crystal & functional & remark & result \\
\hline
cubic Fe$_{3}$O$_{4}$(110) on cubic ScPt(110) & r2SCAN+rVV10 & - & work of separation 2.96 J/m²; shortest distance across 2.00 Å; contact potential 1.47 eV \\
hexagonal Ti(0001) on trigonal SrZn$_{2}$As$_{2}$(0001), lattice match 2 & r2SCAN+rVV10 & this method failed a lab check: work of separation & work of separation 2.56 J/m² \\
tetragonal MgF$_{2}$(110)/cubic InAs(110) heterojunction & r2SCAN+rVV10 with HSE06 band edges & - & valence offset (film less substrate) -6.37 eV; conduction offset (film less substrate) 2.97 eV \\
interface between CuPd(110) and CaTiO$_{3}$(001) & r2SCAN+rVV10 with HSE06 band edges & - & electron barrier 0.374 eV \\
2L-MoCdTeO$_{6}$ & r2SCAN+rVV10 & - & work of separation 0.549 J/m²; shear stiffness 39.8 GPa/nm; gap between the layers' outermost nuclei 1.22 Å \\
cubic CoSi(100) on tetragonal Y$_{2}$BiO$_{2}$(001) & r2SCAN+rVV10 & - & work of separation 2.72 J/m²; shortest distance across 2.63 Å; contact potential 0.506 eV \\
P4/nmm BaHfN2(001) on I4mm Pb2ZrTiO6(110) [perovskite (100)] & r2SCAN+rVV10 with HSE06 band edges & - & valence offset (film less substrate) 0.749 eV \\
Fm-3m Cu(111) on P2/c YTaO4(010) & r2SCAN+rVV10 & - & shortest distance across 2.12 Å; interface dipole 0.933 eV \\